Calculated properties

With PET-OMat-S (machine-learned potential), we obtain for TiVCo2Si2 (P21/m) a volume of 13 Å^3/atom.